Computed values

Q: What does r2SCAN+rVV10 give for titanium selenide (Ti3Se2) (I4/mmm)?
A: The formation energy is -1.07 eV per atom.

Q: What does r2SCAN+rVV10 give for Sr2Ni2InSn5 intermetallic (Amm2)?
A: The formation energy is -0.47 eV per atom.

Task: estimate the HSE06 hybrid DFT result for ScB3N4 (Pm).
Answer: formation energy -1.00 eV per atom

Q: What does PET-MAD-S 1.6 (machine-learned potential) give for HgBe2S2Te (P3m1)?
A: The formation energy is -0.58 eV per atom.

Task: estimate the PET-OMat-S (machine-learned potential) result for WRuCoPd intermetallic (Pmmm).
Answer: formation energy 0.04 eV per atom

Task: estimate the r2SCAN+SOC result for AgHgSc2Au4Si4 (Imm2).
Answer: formation energy -0.36 eV per atom

Q: What does WC give for K6OTe2 (Fm-3m) (remark: doubtful: it includes the strain energy of another functional's geometry)?
A: The formation energy is -1.03 eV per atom.

Task: estimate the PET-OMat-S (machine-learned potential) result for Nb2IrCo3 intermetallic (R-3m).
Answer: formation energy -0.23 eV per atom